Compound & Symmetry & Case & Functional & Calculated energy band gap [eV] \\
\hline
MgCu2SnTe4 & I-4 & - & LAK & 0.4 \\
MgHf$_3$N & Pm-3m, cubic & - & HISS+SOC & 0.0 \\
Pb$_3$Ge$_2$Si & P3m1, trigonal & with the lattice vectors of Sn$_3$Ge$_2$Si & HSE06 & 0.0 \\
HfZrTi2Ni4Ge4 & Pm & - & HSE06 & 0.8 \\